DFT results

We ran MS1 on Al4 As2 P1 Sb1 in I-4 and found that its formation energy from the elements is -0.53 eV per atom. We ran DFT (r2SCAN) on Bi1 Nb2 O8 Sb1 in I-4 and found that its formation energy from the elements is -2.21 eV per atom. We ran r2SCAN+SOC on TaZrV2N4 in Pmm2 and found that its formation energy from the elements is -1.31 eV per atom. We ran hybrid DFT (HSE06) on Hf1 In3 Ti6 V2 in Cmmm and found that its formation energy from the elements is -0.10 eV per atom. When C1 Cu1 Nb2 S2 in P3m1 is calculated with TPSS, the formation energy from the elements is -0.71 eV per atom. When Al4P2AsSb in R3m is calculated with DFT (PBEsol), the formation energy from the elements is -0.37 eV per atom. We ran DFT (PBEsol) on C1 Ge3 Si2 Sn2 in Pmm2 and found that its formation energy from the elements is 0.34 eV per atom. We ran MS2 on Ru2CuAl3 in P4/mmm (remark: doubtful: it includes the strain energy of another functional's geometry) and found that its formation energy from the elements is -0.59 eV per atom.